* Ag1 Ga1 P2 S6 (P-31c): HSE06+D3 calculated direct band gap 2.24 eV, volumetric mass density 3.67 g/cm³, signed distance to the hull of all other phases (positive above) 8 meV/atom
* ZnBe₁₃S₁₅ (zinc beryllium sulfide) (Cm): DFT-r2SCAN calculated direct band gap 1.07 eV
* Cl2 Se2 Zn3 (P-4m2): DFT-HSE06 calculated direct band gap 3.20 eV, volumetric mass density 3.86 g/cm³, signed distance to the hull of all other phases (positive above) 20 meV/atom
* Bi1 La1 O2 Te1 (Cmcm): DFT-HSE06 calculated direct band gap 1.91 eV
* Ge1 Mg1 P2 (I-42d): DFT-HSE06 calculated direct band gap 2.11 eV; vs lab value: Ge1 Mg1 P2 (sphalerite, F-43m): band gap = 2.0 eV
* TiB2O5 (Amm2): r2SCANh calculated direct band gap 4.09 eV, volumetric mass density 2.95 g/cm³, signed distance to the hull of all other phases (positive above) 164 meV/atom
* Ti₃SnO₈ (titanium tin oxide) (P2/m): B3LYP calculated direct band gap 4.21 eV, calculated Eg (with SOC) 4.01 eV, volumetric mass density 4.45 g/cm³, signed distance to the hull of all other phases (positive above) 102 meV/atom
* monoclinic ZnAs₂: DFT-HSE06 calculated direct band gap 0.91 eV; vs lab value: band gap = 0.92 eV
* Ba1 Ga1 O6 Sr1 Ta1 (F-43m): PBE0 calculated direct band gap 6.36 eV, calculated Eg (with SOC) 6.27 eV, volumetric mass density 7.50 g/cm³, signed distance to the hull of all other phases (positive above) 10 meV/atom
* Li₂BeSi₅ (lithium beryllium silicide) (P2₁2₁2₁): DFT-HSE06 calculated direct band gap 0.78 eV
* (SF3)(BF4) (P212121): DFT-HSE06 calculated direct band gap 7.52 eV
* Ba2NdFeO6 (Fm-3m): r2SCAN+U (remark: 4f levels left out) calculated direct band gap 0.98 eV, calculated Eg (with SOC) 0.99 eV
* Li2Si2O5 (P21/c): DFT-HSE06 calculated direct band gap 7.18 eV
* Cu₂MnTi₂O₈ (copper manganese titanium oxide) (C2/m): r2SCAN+U calculated direct band gap 1.94 eV
* LaInSe2 (Fd-3m): DFT-HSE06 calculated direct band gap 1.87 eV
* HgP₂ (mercury phosphide) (P6₃/mmc): DFT-HSE06 calculated direct band gap 0.58 eV